PBEsol run on AlInGa2P4 (I-42m, tetragonal) finished: unit-cell edge length a = 5.551 angstrom, lattice parameter c = 11.11 angstrom
PBE run on InAlO3 (R3c, rhombohedral) finished: me* = 0.27 m0
PBEsol run on Li2Ga2Se3S (Cm, monoclinic) finished: unit-cell edge length a = 13.43 angstrom, lattice constant b = 3.942 angstrom, lattice parameter c = 6.811 angstrom, ρ_calc = 3.946 g/cm³, mean nearest-neighbour distance = 2.362 angstrom, conventional unit cell angle β = 99.79 deg
HSE06 run on hexagonal diamond elemental silicon, (0001)-oriented surface, 12.7 Å film, hydrogen-capped finished: CBM depth below vacuum = 3.6 eV
PBEsol run on WMoO6 (P4mm, tetragonal), Nb-on-W substitution, 1 in 4 (remark: doubtful) finished: cell spin magnetic moment = 0.105 μ_B, highest spin moment of any atom = 0.007 μ_B
PBEsol run on Fe3Ni2, thin film exposing the (0001) face, about 8 Å thick ({111} on the underlying cubic axes) finished: total magnetic moment per atom = 2.0 μ_B/atom
r2SCAN+D4 run on Cd3S2Se (P-3m1, trigonal), (11-20)-oriented surface, 7.7 Å film (remark: doubtful: it includes the strain energy of another functional's geometry) finished: specific surface energy = 0.8 J m⁻²
r2SCAN0 run on Ba2SrTi3O9 (P4mm, tetragonal), Ni-on-Ti substitution (site 1 of 3), 1 in 6 (remark: doubtful) finished: calculated max. energy gap near EF = 2.084 eV
PBEsol run on Z-phase NbCrN, (1 0 0)-oriented surface, 4.5 Å film (remark: doubtful) finished: specific surface energy = 3.4 J m⁻²
r²SCAN run on W3MoTe4Se4 (Pm, monoclinic) (remark: doubtful: it includes the strain energy of another functional's geometry) finished: formation energy from the elements = -0.3 eV atom⁻¹
r²SCAN run on GaAl5Sb2As4 (Pmm2, orthorhombic) finished: ρ_calc = 4.159 g/cm³, mean nearest-neighbour distance = 2.491 angstrom, unit-cell edge length a = 4.129 angstrom, lattice constant b = 12.40 angstrom, lattice parameter c = 5.832 angstrom, mean As–neighbor distance (4 nearest neighbors) = 2.476 angstrom
r²SCAN run on Pb2ZrTiO6 (lead zirconate titanate 50/50) (I4mm, tetragonal), N-on-O substitution (next to 1 Zr), 1 in 18 finished: unit-cell edge length a = 5.683 angstrom, lattice parameter c = 8.427 angstrom, avg. dopant–NN distance = 2.071 angstrom, atomic volume change ΔΩ/Ω0 = 0.322 %
LDA run on Hg3ZnTe4 (P-4m2, tetragonal) finished: unit-cell edge length a = 4.458 angstrom, lattice parameter c = 12.68 angstrom
PBEsol run on body-centered cubic elemental rubidium finished: N(E) within ~0.4 eV of EF = 0.895 states/eV per atom, intraband plasma frequency ωp (isotropic average) = 3.821 eV, product of resistivity and electron mean free path, averaged over directions = 24.60 10⁻¹⁶ Ω m² [observed: plasma energy 3.65 eV (from optical plasma edge, core polarisation neglected)]
AM05 run on SnSiGe2 (Pm) finished: calculated band-gap energy = 0.0 eV
PET-OMAD-S (machine-learned potential) run on AgAlTe2 (I-42d) finished: bulk modulus B0 = 47 GPa